DFT results

With r2SCAN+rVV10, we obtain for the band of the scissor of CH2 bonded to C and N (mixed with the antisymmetric deformation of CH3 bonded to C; 2 modes per cell) at the reacting site after the step O-SiMe3* + SiH2(NEt2)2 → O-SiH2(NEt2)* + SiMe3(NEt2) (earlier: SiMe3(NMe2) binds at O-H and loses NMe2 as HNMe2) on OH-terminated α-cristobalite SiO2(101) with 4.9 single Si-OH groups per nm² (simulation cell of 1.6 nm²) (remark: such values missed their lab check in r2SCAN+rVV10; the product may have lower forms) an intensity-weighted centroid of the harmonic frequencies of 1488 cm-1 and a harmonic wavenumber with deuterium substituted for hydrogen of 1079 cm-1.